First-principles data

Q: What does r²SCAN50 give for ordered In$_{0.6}$Al$_{0.4}$P$_{0.4}$Sb$_{0.6}$ (R3m, rhombohedral) (+2.4% uniaxial strain parallel to [1$\bar{1}$00])?
A: The theoretical E$_{gap}$ is 2.2 eV.